DFT results

Calculations on InSc4N5 in I4/m with DFT (PBEsol) yield a cell volume per atom of 11.4 Å^3/atom.
With DFT (PBE), we obtain for Co2GeSi in P2_1 a shortest Co nearest-neighbour distance of 2.326 angstrom and a longest Co bond length in the first coordination shell of 2.832 angstrom.
With DFT (LDA), we obtain for In3PAsSb in Imm2 a frequency of the lowest Γ-point optical mode (negative values denote imaginary frequencies) of 38.84 1/cm.
With DFT (PBE), we obtain for KTiPBr2 in P-6m2 a calculated bandgap of 0.00 eV.
With DFT (r2SCAN), we obtain for BaSrCd4As4 in P-3m1 (at 0.5 GPa) a lattice parameter a of 4.504 angstrom, a c lattice constant of 15.14 angstrom, a mass per unit volume of 6.083 g/cm³, a mean NN distance of 2.838 angstrom, a shortest Ba nearest-neighbour distance of 3.305 angstrom and a longest Ba bond length in the first coordination shell of 3.305 angstrom.
With PBE+D3(BJ), we obtain for VSnSSe3 in P3m1 a magnetization M of 0.18 μ_B/atom.
Calculations on TaNb5N6 in R32 (at 3 GPa) with DFT (PBE) yield a lattice parameter a of 5.107 angstrom, a c lattice constant of 17.26 angstrom, a mass per unit volume of 9.320 g/cm³ and a mean NN distance of 2.223 angstrom.
Calculations on YScAl2N4 in P2/m (-1.5% biaxial strain in the (001) plane) with DFT (LDA) (remark: without LO-TO splitting) yield a highest optical phonon frequency at Γ of 712 1/cm.